Computed values

At the GGA-PBEsol level, RuIrCo in P3m1 (at 12 GPa) shows a volumetric change of -3.521 %.
According to r²SCAN, HfMo6P4 in P-6m2 (at 1.5 GPa) has a volumetric change of -0.622 %.
At the r²SCAN level, Bi₈Te₃ in R3̄m (P = 4 GPa) shows a volumetric change of -9.380 %.
At the GGA-PBEsol level, NiCoFeMn in I4̄m2 (P = 3 GPa) shows a volumetric change of -1.215 %.
According to HSE, scheelite-type CaMoO4 in I41/a (at 4 GPa) has a volumetric change of -4.486 %.
At the r²SCAN level, Nb2TiTa2C5 in R3m (at 4 GPa) shows a volumetric change of -1.256 %.
At the HSE06+D3 level, TiPt2S6 in R-3 (at 1.5 GPa) shows a volumetric change of -5.359 %.
At the HSE level, RbNiO6I in P312 (at 4.5 GPa) shows a volumetric change of -6.895 %.
At the r²SCAN level, Nb₄Ti₃N₇ in R3̄m (P = 1.5 GPa) shows a volumetric change of -0.480 %.
According to r²SCAN, Ga₂PtSrSi in I4mm (P = 7.5 GPa) has a volumetric change of -7.160 %.
At the GGA-PBEsol level, Fe4Pt4Ni in I4/mmm (at 16 GPa) shows a volumetric change of -5.990 %.
At the r²SCAN level, CuCoTi in I4mm (P = 7.5 GPa) shows a volumetric change of -4.180 %.
According to r²SCAN, Pt2Ge3Se5 in R-3m (at 3 GPa) has a volumetric change of -3.246 %.
At the GGA-PBEsol level, PtCo₂FeN in P4/mmm (P = 9 GPa) shows a volumetric change of -3.172 %.
According to GGA-PBEsol, Nd2MnReSn2 in P-4m2 (at 4.5 GPa) (remark: doubtful) has a volumetric change of -5.557 %.
According to r²SCAN, NiCu4 in P42/m (at 8 GPa) has a volumetric change of -4.036 %.
At the HSE06+D3 level, SbN₉ in R3̄ (P = 1 GPa) (remark: doubtful: two programs disagree under rev-vdW-DF2) shows a volumetric change of -6.338 %.
According to r2SCAN+D3(BJ), ordered TiS₁.₅Te₀.₅ in P3m1 (P = 6 GPa) has a volumetric change of -10.77 %.
At the HSE06+D3 level, PICl₆ in P4̄2₁m (P = 4 GPa) shows a volumetric change of -22.97 %.
At the r²SCAN level, SrRhAg2F8 in I-4m2 (at 4 GPa) shows a volumetric change of -3.955 %.
According to r2SCAN+D3(BJ), TiSe2 in P63mc (at 3 GPa) has a volumetric change of -6.765 %.
At the GGA-PBEsol level, Cr₂ThGe₂ in I4/mmm (P = 5 GPa) shows a volumetric change of -3.697 %.
According to HSE, Ga₄BP₅ in R3m (P = 3 GPa) has a volumetric change of -2.897 %.
At the r²SCAN level, Hg₄CoY₅ in P4/mmm (P = 1 GPa) shows a volumetric change of -1.319 %.